* GaAl2Sb3(11-20) [P3m1], slab thickness = 8.8 Å: DFT (PBE) mean distance to the nearest neighbour 2.683 Å, distance between the film's outermost nuclei 7.211 Å, shortest distance between two atoms 2.669 Å
* ScTaO4 (scandium tantalate) [I-4m2], (100) facet, slab thickness = 7.8 Å: r2SCAN meta-GGA mean distance to the nearest neighbour 1.943 Å, distance between the film's outermost nuclei 6.683 Å, shortest distance between two atoms 1.814 Å
* RhSi [P21/c], (010) surface, 6.9 Å film: DFT (PBE) mean distance to the nearest neighbour 2.382 Å, distance between the film's outermost nuclei 5.215 Å, shortest distance between two atoms 2.344 Å
* Ti3MoN2(100) [Imm2], slab thickness = 8.3 Å: DFT (PBE) mean distance to the nearest neighbour 2.023 Å, distance between the film's outermost nuclei 6.617 Å, shortest distance between two atoms 1.986 Å
* MnFe2Co2(001) [C2/m], slab thickness = 9.1 Å: DFT (PBE) mean distance to the nearest neighbour 2.403 Å, distance between the film's outermost nuclei 7.884 Å, shortest distance between two atoms 2.351 Å
* HfSe2 (hafnium diselenide) [P21/c], (001) facet, slab thickness = 9.7 Å: DFT (PBEsol) mean distance to the nearest neighbour 2.553 Å, distance between the film's outermost nuclei 9.170 Å, shortest distance between two atoms 2.447 Å
* TiVO4(010) [Cmmm], slab thickness = 9.8 Å: DFT (PBEsol) mean distance to the nearest neighbour 1.876 Å, distance between the film's outermost nuclei 8.877 Å, shortest distance between two atoms 1.784 Å
* ZrTi3N4 [P4/mmm], (110) surface, 4.3 Å film: DFT (PBEsol) mean distance to the nearest neighbour 2.077 Å, distance between the film's outermost nuclei 2.225 Å, shortest distance between two atoms 2.040 Å
* AuAg3(0001) [P63/mmc], slab thickness = 9.6 Å: DFT (PBE) mean distance to the nearest neighbour 2.919 Å, distance between the film's outermost nuclei 7.174 Å, shortest distance between two atoms 2.915 Å
* Pt [Fm-3m], (110) surface, 5.6 Å film: DFT (PBE) mean distance to the nearest neighbour 2.691 Å, distance between the film's outermost nuclei 3.972 Å, shortest distance between two atoms 2.691 Å
* Ti2GaAl(110) [Pmmm], slab thickness = 6.9 Å: DFT (PBE) mean distance to the nearest neighbour 2.763 Å, distance between the film's outermost nuclei 4.832 Å, shortest distance between two atoms 2.732 Å
* D023 ZrAl3 [I4/mmm], (100) surface, 4.0 Å film: DFT (PBEsol) mean distance to the nearest neighbour 2.730 Å, distance between the film's outermost nuclei 2.943 Å, shortest distance between two atoms 2.607 Å
* InSc2N3, (10-10) thin film, ~11 Å slab cut parallel to {211} of the cubic parent structure, with Sb occupying the outermost N sites: DFT (PBE) mean distance to the nearest neighbour 2.242 Å, height between the outermost atoms 13.46 Å, distance from a replaced site to the nearest atom of the rest of the film 2.910 Å
* HfC (hafnium carbide), (001) thin film, t ≈ 12 Å, outermost Hf atoms replaced with Zr: DFT (PBEsol) mean distance to the nearest neighbour 2.271 Å, height between the outermost atoms 9.227 Å, distance from a replaced site to the nearest atom of the rest of the film 2.235 Å
* CdHgZnTe3(11-20) [P3m1], slab thickness = 6.7 Å: DFT (PBEsol) mean distance to the nearest neighbour 2.678 Å, distance between the film's outermost nuclei 5.029 Å, shortest distance between two atoms 2.573 Å
* CdHgTe2(11-20) [P3m1], slab thickness = 4.6 Å: DFT (PBEsol) mean distance to the nearest neighbour 2.727 Å, distance between the film's outermost nuclei 2.788 Å, shortest distance between two atoms 2.722 Å
* Ge3C(11-20) [P3m1], slab thickness = 5.4 Å: DFT-LDA mean distance to the nearest neighbour 2.069 Å, distance between the film's outermost nuclei 4.795 Å, shortest distance between two atoms 1.493 Å
* Co2CuAl, (001) thin film, ca. 8 Å thick, in the ordered crystal's own setting, outermost Al sites occupied by Zn: DFT (PBEsol) mean distance to the nearest neighbour 2.416 Å, height between the outermost atoms 6.763 Å, distance from a replaced site to the nearest atom of the rest of the film 2.494 Å
* VFe, (110) thin film, t ≈ 10 Å, outermost V atoms replaced with Ti: DFT (PBE) mean distance to the nearest neighbour 2.406 Å, height between the outermost atoms 8.520 Å, distance from a replaced site to the nearest atom of the rest of the film 2.526 Å
* GeSc2Se2Te2(100) [Imm2], slab thickness = 8.5 Å: DFT (PBE) mean distance to the nearest neighbour 2.681 Å, distance between the film's outermost nuclei 6.991 Å, shortest distance between two atoms 2.539 Å
* rock-salt AgCl [Fm-3m], (110) surface, 9.6 Å film: DFT (PBEsol) mean distance to the nearest neighbour 2.657 Å, distance between the film's outermost nuclei 7.747 Å, shortest distance between two atoms 2.611 Å
* FeNbO4 (iron(III) niobate) [Cmmm], (010) facet, slab thickness = 13.4 Å: DFT (PBEsol) (remark: not the ground state) mean distance to the nearest neighbour 1.945 Å, distance between the film's outermost nuclei 12.79 Å, shortest distance between two atoms 1.910 Å
* AgAl [R-3m], (10-10) surface, 6.7 Å film: DFT (PBEsol) mean distance to the nearest neighbour 2.660 Å, distance between the film's outermost nuclei 5.180 Å, shortest distance between two atoms 2.621 Å
* TiNbGe4 [F222], (110) surface, 8.7 Å film: DFT (PBE) mean distance to the nearest neighbour 2.609 Å, distance between the film's outermost nuclei 7.886 Å, shortest distance between two atoms 2.553 Å
* RhPtAl2(110) [P4/mmm], slab thickness = 6.6 Å: DFT (PBE) mean distance to the nearest neighbour 2.577 Å, distance between the film's outermost nuclei 4.504 Å, shortest distance between two atoms 2.496 Å
* Ti2Nb3CN4(010) [Immm], slab thickness = 6.5 Å: DFT (PBEsol) mean distance to the nearest neighbour 2.089 Å, distance between the film's outermost nuclei 4.547 Å, shortest distance between two atoms 1.993 Å
* NbVN2(11-20) [P-6m2], slab thickness = 8.6 Å: DFT (PBE) mean distance to the nearest neighbour 2.045 Å, distance between the film's outermost nuclei 7.173 Å, shortest distance between two atoms 1.914 Å
* InGaAl2S6(010) [Cm], slab thickness = 3.7 Å: DFT (PBEsol) mean distance to the nearest neighbour 2.227 Å, distance between the film's outermost nuclei 3.709 Å, shortest distance between two atoms 2.169 Å
* ilmenite nickel(II) titanate(0001), slab thickness = 18.1 Å: DFT (PBEsol) mean distance to the nearest neighbour 1.890 Å, distance between the film's outermost nuclei 15.96 Å, shortest distance between two atoms 1.790 Å
* Zn2NCl(010) [Pna21], slab thickness = 3.6 Å: DFT (PBEsol) mean distance to the nearest neighbour 1.929 Å, distance between the film's outermost nuclei 2.257 Å, shortest distance between two atoms 1.817 Å
* CaCdF4(100) [C2/m], slab thickness = 12.5 Å: DFT (PBEsol) mean distance to the nearest neighbour 2.321 Å, distance between the film's outermost nuclei 10.92 Å, shortest distance between two atoms 2.303 Å
* Co4HfZrSi4(010) [C2/m], slab thickness = 3.7 Å: DFT (PBE) mean distance to the nearest neighbour 2.318 Å, distance between the film's outermost nuclei 2.489 Å, shortest distance between two atoms 2.221 Å